Calculations on the rhenium ruthenium phosphide ReRuP [P$\bar{6}$2m] with DFT-r2SCAN yield a magnetic moment per atom of 0.0 μB per atom.

Calculations on Tl2HfF6 [C2/c] with r²SCAN+rVV10 yield a magnetic moment per atom of 0.0 μB per atom.

Calculations on the sodium manganese zinc antimonide NaMnZnSb$_{2}$ [P3m1] with DFT-r2SCAN yield a magnetic moment per atom of 0.8 μB per atom.

Calculations on intermetallic Li$_{3}$Hg [I$\bar{4}$3m] with DFT-r2SCAN yield a magnetic moment per atom of 0.0 μB per atom.